Calculated properties

When nitrogen substituting for oxygen in amorphous indium gallium zinc oxide (In:Ga:Zn = 2:1:2) (at an O site with original bond lengths of 1.78 and 1.91 Å (Ga–O) and 2.15 Å (In–O), E<sub>F</sub> at the CBM, relative to ½N<sub>2</sub> and ½O<sub>2</sub>) is calculated with DD-PBE0 (remark: a learned potential made the glass; not checked against measurements, and a related check on crystals missed; a single hole may be bound too weakly; one site in one model), the formation energy (charge 0) is 4.88 eV.
When Co(CO) adsorbed on Co/Si-terminated CoSi(100) precovered with 9.4 SiCl per nm² (1.17 nm² cell) is calculated with r²SCAN+rVV10//rev-vdW-DF2 (remark: the same calculation in rev-vdW-DF2 missed its lab check on clean surfaces; the layer rearranges into a higher form than its reference, and a lower one may exist; the slab's lower magnetic state isn't used), the formation energy (against Co(s), CH4(g), H2O(g) and H2(g)) is 2.28 eV.
When Ru(CH3)Cp adsorbed on Ru(0001) is calculated with RPBE//rev-vdW-DF2 (remark: the same calculation in rev-vdW-DF2 missed its lab check), the formation energy (against Ru(s), CH4(g) and H2(g)) is 7.66 eV.
We ran rev-vdW-DF2 on SiClOH adsorbed on Si-terminated tetragonal MoSi2(112) (remark: this method missed its lab check) and found that its formation energy (against H2O(g), SiH4(g), HCl(g) and H2(g)) is -2.27 eV.
When atomic Si adsorbed on Rh(111) precovered with 7.9 CO per nm² (1.01 nm² cell) is calculated with RPBE//rev-vdW-DF2 (remark: the same calculation in rev-vdW-DF2 missed its lab check on clean surfaces), the formation energy (against SiH4(g) and H2(g)) is -0.29 eV and the change in adsorption energy from the clean surface (positive if weaker) is 0.76 eV.
When SiBr<sub>2</sub>CH<sub>3</sub> adsorbed on the Si-terminated TiSi(210) surface (b < c < a) is calculated with RPBE//rev-vdW-DF2 (remark: the same calculation in rev-vdW-DF2 missed its lab check), the formation energy (against CH4(g), SiH4(g), HBr(g) and H2(g)) is -1.68 eV.
We ran HSE06 hybrid DFT on N_O in a-InGaZnO<sub>4</sub> (at an O site with original In–O bond lengths of 2.05, 2.06 and 2.12 Å, E<sub>F</sub> at the CBM, referenced to ½N<sub>2</sub> and ½O<sub>2</sub>) (remark: a learned potential made the glass; not checked against measurements, and a related check on crystals missed; one site in one model; includes a lasting rearrangement of the glass) and found that its formation energy (charge +1) is 5.80 eV.
We ran HSE06 hybrid DFT on O vacancy in the vicinity of the a-InGaZn<sub>4</sub>O<sub>7</sub>/a-Al<sub>2</sub>O<sub>3</sub> interface (at a depth of 5.1 Å in amorphous Al<sub>2</sub>O<sub>3</sub> from interface 2, 3-fold coordinated by Al, E<sub>F</sub> = E<sub>VBM</sub> of a-InGaZn<sub>4</sub>O<sub>7</sub>, relative to molecular O<sub>2</sub>) (remark: one site in one model; a lower structure may be missing; not checked against measurements) and found that its formation energy (charge +2) is -2.07 eV.
We ran HSE06 hybrid DFT on O at an interstitial site in amorphous In-Zn oxide (In:Zn = 1:1 at. ratio) (at a site where it rests at charge 0 as a peroxide ion, with O bonded to In at 2.19 Å, In at 2.23 Å, In at 2.30 Å, and O bonded to Zn at 1.99 Å, In at 2.27 Å, Fermi level at the conduction band minimum, against ½O2) (remark: a learned potential made the glass; not checked against measurements, and a related check on crystals missed; a single hole may be bound too weakly; one site in one model; includes a lasting rearrangement of the glass) and found that its formation energy (charge -1) is 0.73 eV.
We ran r2SCAN meta-GGA on interstitial Cl in amorphous In-Ga-Zn oxide (In:Ga:Zn = 2:1:1) (at a site where it rests at charge -1 as a chloride ion, with Cl bonded to Zn at 2.53 Å, Ga at 2.58 Å, In at 2.68 Å, Fermi level at the conduction band minimum, against ½Cl2) (remark: a learned potential made the glass; not checked against measurements; one site in one model) and found that its formation energy (charge -1) is -0.53 eV.
We ran r²SCAN+rVV10//rev-vdW-DF2 on SiI* on Si-terminated TaSi<sub>2</sub>(10-12) (remark: the same calculation in rev-vdW-DF2 missed its lab check) and found that its formation energy (against SiH4(g), HI(g) and H2(g)) is -1.70 eV.
We ran rev-vdW-DF2 on adsorbed SiCl<sub>2</sub>I on Ni/Si-terminated NiSi(111) (remark: this method missed its lab check) and found that its formation energy (against HCl(g), SiH4(g), HI(g) and H2(g)) is -3.65 eV.